Formula	Symmetry	System	Functional	Result
Hg4 S1 Se2 Te1	Cm	-	PET-OMat-S+D3(BJ) (machine-learned potential)	mean atomic volume 29.8 Å³ per atom
Zn5SnSi	P4/mmm	on the lattice of Pd5SnSi	HSE06	density of states N(E) averaged over approximately E$_F$ ± 0.2 eV 0.256 states/eV per atom